{"compound": "unsaturated bond on a Si atom bonded to three other Si atoms, close to the interface of HfO2 on Si(001)", "system": "0.6 Å into the Si from interface 1, the upper (001) face of Si against HfO2, total charge 0, reaction: Si-H + NH3 → Si-NH2 + H2", "method": "r²SCAN+rVV10", "remark": "one path at one site in one model; the bonds that change differ from those named; not checked against measurements", "E(initial) w.r.t. isolated passivated site (q = 0) + gas-phase NH3 [eV]": 0.41, "TS energy vs. isolated neutral passivated site + NH3(g) [eV]": 0.75, "FS energy vs. lone neutral passivated center and NH3(g) [eV]": 0.22}